Formula; Symmetry; System; Theory; Result
ordered Hf₀.₂Ti₀.₈Se₂; #164; ε_biax = -1.5% in the (0001) plane; PBE+D3(BJ); volume 20.7 Å³ per atom
AlGaNP; #187; -; DFT-PBE; "lattice constant a 3.727 Å; lattice constant c 5.238 Å; density 3.733 g/cm³; mean distance to the nearest neighbour 2.152 Å"
Al₂CaSi₂; #164; -; SCAN; density of states within about 0.2 eV of the Fermi level 0.094 states/eV per atom
ordered Ta₀.₅Nb₀.₅MoSe₄; -; two-dimensional structure, +1.5% in-plane uniaxial strain perpendicular to the shortest lattice vector, other dimensions fixed; DFT-PBE; "mean distance to the nearest neighbour 2.571 Å; height between the outermost atoms 3.344 Å; shortest distance from Se to its first shell of neighbours 2.562 Å; longest distance from Se to its first shell of neighbours 2.618 Å"
lithium hydride (LiH); #225; ε_biax = +2% in the (001) plane, all other strains zero; AM05; "energy relative to the unstrained cell 1.892 meV/atom; mean in-plane stress, positive in tension 1.782 GPa"
Sn3SiO8; Pmm2; -; DFT-PBEsol; "hole mass (harmonic mean over directions) 1.652 m_e; energy relative to the Immm order 20.06 meV/atom"
AuCuSn₈; #21; -; PET-OMat-S (machine-learned potential); volume 25.6 Å³ per atom
O₄SnTi; #65; -; DFT (LDA); "lowest optical phonon at the zone centre (negative if imaginary) -39.80 cm⁻¹; mean electronic relative permittivity 5.748; long-wavelength refractive index (mean over directions) 2.397"